PbSe2Sr(11-20) (R-3m, no. 166), slab thickness = 8.7 Å by LDA (remark: doubtful: it includes the strain energy of another functional's geometry) → surface energy 0.67 J/m2
CuMoO4 (Cmcm), (110) surface, 14.4 Å film by PET-OMat-S (machine-learned potential) → surface energy 1.80 J/m2
chalcopyrite AgInS2 (I-42d), Bi substituting for S, 1 in 16 by GGA-PBEsol → total magnetic moment per cell 0.930 Bohr magnetons, highest spin magnetic moment among all atomic sites 0.242 Bohr magnetons
MnRuCoSn (F-43m), (110) surface, 4.3 Å film by r²SCAN → net magnetization 1.27 μ_B/atom
LaO6Sr2Ta (P2_1/c, no. 14), Ca at the La position, sublattice concentration 1/4 by PET-OMat-S+D3(BJ) (machine-learned potential) → substitution energy E_sub 1.95 eV
Al3OsU2 (P6_3/mmc, no. 194) by PBEsol+SOC → mean density of states in a window of roughly ±0.4 eV centred on E_F 1.757 states/eV per atom, highest spin magnetic moment among all atomic sites 1.618 Bohr magnetons, magnitude of the largest atomic orbital magnetic moment 1.133 Bohr magnetons
InSb3Se6(010) (P2_1/m, no. 11), slab thickness = 6.1 Å by MACE-MPA-0 (machine-learned potential) → surface energy 0.29 J/m2
CTaW (P-3m1, no. 164), neutral missing C atom (next to 6 W), 48 atoms per supercell by r²SCAN → mean outward NN displacement Δr around the defect -0.103 Å, max. displacement of host atoms 0.107 Å
C3GeSi4 (Amm2, no. 38), neutral missing Si atom (next to 2 C), 32 atoms per supercell by LDA → mean density of states in a window of roughly ±0.4 eV centred on E_F 0.135 states/eV per atom
AlPd2 (I4/mmm, no. 139) by r2SCAN+rVV10 → mean density of states in a window of roughly ±0.2 eV centred on E_F 0.346 states/eV per atom, average v_F 7.486 10⁵ m/s
Pd2Te3 (P-3m1), (10-10) surface, 14.2 Å film by r²SCAN → surface energy 0.39 J/m2
monocalcium aluminate (P2_1/m, no. 11), Pb at the Ca position, sublattice concentration 1/4 by TASK → calculated width of the largest electronic gap close to E_F 5.491 eV, calculated highest occupied to lowest unoccupied eigenvalue gap 5.491 eV
hexagonal ZrP (P63/mmc), Nb substituting for Zr, 1 in 16 by GGA-PBEsol → substitution energy E_sub 1.25 eV
Ba2PtPd, (100) film, about 11 Å thick (on the ordered crystal's own axes), with Rh for the outermost Pd by r²SCAN → mean density of states in a window of roughly ±0.2 eV centred on E_F 0.518 states/eV per atom
TiTa8 (I4/mmm), (100) surface, 19.6 Å film by GGA-PBEsol → work function φ 3.93 eV
Rb2LiCdF6 (Fm-3m), neutral Li-on-Cd antisite, 40-atom cell, from the pure elements by LDA (remark: doubtful: it includes the strain energy of another functional's geometry) → formation enthalpy 1.78 eV
Sc2PAs (P4/mmm), neutral H interstitial, 32-atom cell, from the pure elements by r²SCAN → formation enthalpy 0.78 eV
Hf2Sn2S7Se (P3m1), In substituting for Sn (next to 6 S), 1 in 6 by r2SCAN+D3(BJ) → lattice parameter a 3.658 Å, unit-cell parameter c 23.87 Å, average bond length at the dopant site (6 nearest neighbors) 2.614 Å, atomic volume change ΔΩ/Ω_0 -0.295 %
MgSr5(10-10) (P-62m, no. 189), slab thickness = 12.1 Å by GGA-PBEsol → calculated VBM–CBM gap 0.00 eV
TiMn2S6 (P-3m1) by HISS → calculated width of the largest electronic gap close to E_F 0.283 eV, calculated highest occupied to lowest unoccupied eigenvalue gap 0.283 eV, highest spin magnetic moment among all atomic sites 3.577 Bohr magnetons
Al3CaPt (Fmm2, no. 42) by GGA-PBEsol → mean density of states in a window of roughly ±0.4 eV centred on E_F 0.443 states/eV per atom, polycrystalline shear modulus in the Voigt-Reuss-Hill approximation 33.87 GPa, Young's modulus (Voigt–Reuss–Hill average) 89.57 GPa, ν (Hill average) 0.322, longitudinal sound speed in the polycrystalline material 4.885 km/s, polycrystalline shear wave velocity 2.502 km/s
Fe2Co3Pt2 (C2/m) by PET-OMat-S (machine-learned potential) → polycrystalline shear modulus in the Voigt-Reuss-Hill approximation 129.2 GPa, Young's modulus (Voigt–Reuss–Hill average) 293.2 GPa, ν (Hill average) 0.134, longitudinal sound speed in the polycrystalline material 4.734 km/s, polycrystalline shear wave velocity 3.077 km/s, Debye temperature from elastic constants 441.4 K
fluorite neptunium dioxide(110), slab thickness = 5.6 Å by HISS → valence band maximum below the vacuum level 5.14 eV
AlAuTa(100) (P4/nmm, no. 129), slab thickness = 8.5 Å by TASK → work function φ 3.66 eV